DFT results

When a (013) slab of HfMnGe (space group Pnma) is calculated with r²SCAN, the work function Φ is 4.07 eV.
When the (20-21) surface of ScZrS2 (space group P63/mmc) is calculated with r²SCAN+rVV10, the work function Φ is 4.00 eV.
When a (110) slab of ScBP$_{2}$ (space group I-42d) is calculated with r²SCAN, the work function Φ is 4.05 eV.
We ran r²SCAN+rVV10 on the (001) surface of FeTe2 (space group Pnma) (no spin) and found that its work function Φ is 5.02 eV.
When the (11-20) surface of CrRu3Al2 (space group P-3m1) is calculated with r²SCAN, the work function Φ is 4.79 eV.
When a (20-1) slab of Zr$_{4}$NiSi$_{4}$ (space group C2/m) (no spin) is calculated with r²SCAN, the work function Φ is 3.09 eV.
When a (110) slab of Mn$_{2}$CoGa (space group P4$_{2}$/mnm) is calculated with r²SCAN, the work function Φ is 4.05 eV.
We ran r²SCAN on the (100) surface of Fe2Ge (space group Pbcm) and found that its work function Φ is 4.51 eV.
When a (101) slab of Nb$_{3}$V$_{2}$Mn$_{7}$ (space group P4/mmm) is calculated with r²SCAN, the work function Φ is 3.75 eV.
In the lab, MnB2 (P6/mmm) shows a work function of 4.13 eV (298 K). We ran r²SCAN on the (10-11) surface of ReB2-type MnB2 (space group P63/mmc) and found that its work function Φ is 4.53 eV.
When a (10-10) slab of Hf$_{3}$PtC$_{2}$ (space group P6$_{3}$/mmc) is calculated with r²SCAN, the work function Φ is 3.91 eV.
We ran GGA-PBEsol on a (110) slab of Mo(N$_{3}$)$_{3}$ (space group Pm-3m) and found that its work function Φ is 4.90 eV.